DFT results

Q: What does r²SCAN give for Mg2TiO3(11-20) surface (R3m, rhombohedral)?
A: The surface energy σ is 2.00 J m-2.

Task: estimate the HSE result for AgBi12Ga11O48 (C2/m, monoclinic) (ISPIN = 1).
Answer: density 8.16 g/cm³

Q: What does DFT-LDA give for TaSiAs (P4/nmm, tetragonal)?
A: The modulus of rigidity is 116 GPa and the E-modulus is 286 GPa.

Q: What does DFT-LDA give for TiCuSi (P4/nmm, tetragonal)?
A: The magnetic moment is 0.00 μ_B/atom.

Task: estimate the r2SCAN+rVV10 result for a neutral Te vacancy in Ca8MgCd3As4Te6 (Pm, monoclinic) (μ_Te at the Te-rich limit).
Answer: formation energy E_f 4.53 eV

Q: What does the study of doping limits (r2SCAN+rVV10, against HSE06's band edges) give for LaSiTe3 (P21/c, monoclinic)?
A: The Fermi-level limit for hole doping, measured upward from the top of the valence band is -0.13 eV and the n-type dopability limit below the conduction-band minimum (CBM) is 0.68 eV.

Experiment gives MgO (Fm-3m) a bulk modulus of 162 GPa (halite).
Q: What does r²SCAN give for rocksalt magnesium monoxide?
A: The K_0 is 167 GPa.

Task: estimate the r²SCAN result for YAsS (Pnma, orthorhombic).
Answer: volume 20.8 A^3/atom